{"compound": "ordered Ga0.8Al0.2As", "space_group": "Imm2", "system": "+1.5% uniaxial strain along [010]", "method": "PBEsol", "volume [Å³/atom]": 23.2}